{"formula": "triclinic HfNa₂O₇Si₂", "sg": "P-1, No. 2", "xc": "r2SCAN", "shear modulus μ [GPa]": 39, "modulus of elasticity [GPa]": 97}
{"formula": "In2V2O7", "sg": "C2/m", "xc": "r2SCAN+U+rVV10", "remark": "the magnetic order is undecided", "largest atomic magnetic moment [Bohr magnetons]": 0.85, "spontaneous magnetization [T]": 0.16, "energy of the lowest non-ferromagnetic order relative to the ferromagnetic state [meV per magnetic atom]": 0.0}
{"formula": "trigonal Mg₂O₄Sn", "sg": "P-3m1, No. 164", "xc": "HSE06", "theoretical E_gap [eV]": 3.72}
{"formula": "monoclinic Ag₂CdS₂Se₂Si", "sg": "C2, No. 5", "case": "(101) facet", "xc": "r2SCAN", "surface energy σ [J/m^2]": 0.39}
{"formula": "monoclinic BrNbTe₄", "sg": "C2/c, No. 15", "xc": "a photodiode's simulation (drift-diffusion, with HSE06's gap and AMSET on r2SCAN's bands)", "photodiode 3 dB bandwidth [GHz]": 0.96, "bandwidth-efficiency product [GHz]": 0.96, "photocurrent density at saturation [A/cm²]": 83.6, "quantum efficiency η at λ = 355 nm [%]": 100}
{"formula": "hexagonal Cl₃I₃La₂", "sg": "P-6, No. 174", "case": "gap: HSE06, wavelength: 589, thickness: 500", "xc": "r2SCAN with independent particles and HSE06's gap", "spread in the absorption edge across light polarizations [eV]": 0.05, "optical absorption coefficient α at 589 nm [per μm]": 0.00, "theoretical maximum solar cell efficiency for a film 500 nm thick [%]": 0.1, "independent-particle electronic dielectric constant": 4.42, "constringence": 19.7}
{"formula": "tetragonal CoIn₈Li₂", "sg": "P4/mmm, No. 123", "xc": "r2SCAN", "shear modulus μ [GPa]": 20, "modulus of elasticity [GPa]": 54}
{"formula": "rhombohedral InS₂Sb", "sg": "R-3m, No. 166", "xc": "r2SCAN+rVV10", "K0 [GPa]": 67}
{"formula": "Ca2RhAl3", "sg": "P63/mmc", "xc": "r2SCAN", "average volume per atom [Å^3/atom]": 19.7}
{"formula": "monoclinic GeO₄Sr₂", "sg": "P2₁/c, No. 14", "xc": "r2SCAN with independent particles and HSE06's gap", "constringence": 50.7, "spread in the absorption edge across light polarizations [eV]": 0.47, "independent-particle electronic dielectric constant": 3.11, "theoretical maximum solar cell efficiency for a film 500 nm thick [%]": 0.0, "optical absorption coefficient α at 589 nm [per μm]": 0.00}
{"formula": "Rb2Bi2O5", "sg": "P4/mmm", "xc": "r2SCAN+rVV10", "E_form [eV/atom]": -1.35}
{"formula": "LiYMo2O8", "sg": "I-4", "xc": "an independent-particle absorption spectrum (r2SCAN, shifted to HSE06's gap)", "theoretical absorption onset offset E_onset − Eg [eV]": 0.11, "birefringence (λ = 589 nm)": 0.078, "index of refraction at 589 nm": 2.15}
{"formula": "Cd3Te2S", "sg": "P3m1", "xc": "HSE06+D3", "theoretical E_gap [eV]": 1.05}
{"formula": "tetragonal In₂P₄SnZn", "sg": "I-4, No. 82", "xc": "r2SCAN", "total magnetic moment per atom [μB/atom]": 0.00}
{"formula": "HfZrO", "sg": "Pmn21", "case": "(021) surface", "xc": "r2SCAN", "surface energy σ [J/m^2]": 1.85}
{"formula": "tetragonal In₂MoO₆", "sg": "P4₂/mnm, No. 136", "xc": "Boltzmann equation in r2SCAN+U", "off-diagonal share of the phonon thermal conductivity at room temperature (Hubbard-corrected r2SCAN) [%]": 6.98, "ratio of maximum to minimum directional lattice thermal conductivity at room temperature from the Boltzmann transport equation with r2SCAN+U": 1.02, "minimum over directions of the lattice thermal conductivity κl at room temperature from Boltzmann transport using r2SCAN with a Hubbard U correction [W m⁻¹ K⁻¹]": 8.43, "r2SCAN+U average phonon linewidth-to-frequency ratio at room temperature [%]": 3.1, "average lattice thermal conductivity at room temperature from the Boltzmann transport equation with r2SCAN+U [W m⁻¹ K⁻¹]": 8.52}